crystal  symmetry  case  method  remark  change in volume [%]
W4S5Se3  P3m1  at 0.5 GPa  r2SCAN+D3(BJ)  -  -1.074
C40 CrSi2  P6222  at 10 GPa  r2SCAN  -  -4.071
MgZn3O4  R-3m  at 2 GPa  r2SCAN  -  -1.054
rhombohedral LaFeO3  R-3c  at 7.5 GPa  r2SCAN  -  -5.092
ordered In0.5Ga0.5N  P3m1, No. 156  P = 6 GPa  r2SCAN  -  -3.444
CaGeTe2  R-3m, No. 166  P = 4 GPa  r2SCAN  -  -7.338
ordered Cd0.8Hg0.2Se  R3m, No. 160  P = 4 GPa  HSE06  -  -6.563
Co3YB2  P6/mmm, No. 191  P = 5 GPa  r2SCAN  -  -2.147
Ge3Sn6C  R3m, No. 160  P = 1.5 GPa  r2SCAN  -  -2.553
AlNi6Zr  P4/mmm, No. 123  P = 4 GPa  r2SCAN  -  -1.947
wurtzite AlP  -  P = 6 GPa  r2SCAN  -  -5.689
BaPdGe3  I4mm  at 1 GPa  r2SCAN  -  -1.297
AgTbTe2  P-421m, No. 113  P = 1 GPa  PBEsol  -  -2.325
VSr3PO8  R3m, No. 160  P = 10 GPa  HSE06  -  -8.772
ordered Sn0.5Ge0.5S0.5Se0.5  R3m, No. 160  P = 1.5 GPa  r2SCAN  -  -4.713
AlBP2  R3m, No. 160  P = 4 GPa  r2SCAN  -  -3.376
HfSSe  P3m1, No. 156  P = 4 GPa  r2SCAN+D3(BJ)  -  -8.628
Ca2LaTaO6  R-3  at 20 GPa  r2SCAN  -  -11.43
In2AlN3  P-3m1  at 9 GPa  r2SCAN  -  -3.858
CoAuIn3  P3m1  at 3 GPa  r2SCAN  -  -2.689
Mn2ZrO6  P-31m, No. 162  P = 5 GPa  HSE06  not the ground state  -1.997
GaAcF6  R-3m, No. 166  P = 8 GPa  HSE06  -  -6.299
Ag2PtPd3S6  P-3m1, No. 164  P = 8 GPa  HSE06  -  -9.905
Fe2MnTi3  P4/mmm, No. 123  P = 8 GPa  r2SCAN  -  -4.080